Calculated properties

Zn<sub>5</sub>Cd<sub>3</sub>Se<sub>4</sub>Te<sub>4</sub> (space group R3m)
functional: r²SCAN
computed largest spacing between adjacent energy levels near the Fermi level: 0.499 eV
computed HOMO-LUMO gap: 0.499 eV